First-principles data

formula, symmetry, method, single-crystal elastic constant C44 [GPa], single-crystal elastic constant C55 [GPa], single-crystal elastic constant C66 [GPa]
SrMgAl2, "Cmcm, No. 63", r²SCAN, 30.5, 39.2, 23.9